Calculated properties

formula  space group  functional  modulus of rigidity (Hill average) [GPa]  aggregate Young's modulus Y (VRH) [GPa]  maximum zone-centre phonon frequency ω$_{max}$ of the modelled cell [1/cm]  Mg$_{3}$ZnSi$_{2}$O$_{8}$–Mg$_{3}$ZnGe$_{2}$O$_{8}$ mixing energy (P-3m1 endmembers as reference) [meV/atom]  Voigt-Reuss-Hill Poisson ratio ν$_{VRH}$  longitudinal sound speed in the polycrystalline material [km s⁻¹]
Mg3ZnSiGeO8  P3m1  rigid-ion Morse (force field)  30.10  82.53  885.7  0.173  0.371  6.093